DFT results

diamond (carbon), beryllium at a substitutional site next to nitrogen at a substitutional site, charge 0, spin 1/2, about Cs symmetry, nucleus: C with 3 C at 1.50 to 1.53 Å and 1 Be at 1.64 Å, 2.7 Å from the atom with the most spin, mean of 2 alike by HSE06 => carbon-13 contact hyperfine coupling 20.2 MHz, anisotropic ¹³C HFC A_aniso (A∥ = A_iso + 2A_aniso) 8.77 MHz, N↑ − N↓ in the atom's Voronoi cell 0.065 electrons, s-projected spin magnetization within the atom's PAW sphere 0.004 electrons, atomic p spin population ρp (PAW sphere) 0.044 electrons
zincblende carborundum, substitutional boron impurity at the carbon site next to a substitutional boron impurity at the silicon site, 3C polytype, charge -1, spin 1/2, about C3v symmetry, nucleus: C with 4 Si at 1.88 to 1.92 Å, 3.15 Å from the atom with the most spin, mean of 3 alike by PBEsol on HSE06 geometries => carbon-13 contact hyperfine coupling 9.86 MHz, anisotropic ¹³C HFC A_aniso (A∥ = A_iso + 2A_aniso) 3.32 MHz, N↑ − N↓ in the atom's Voronoi cell 0.031 electrons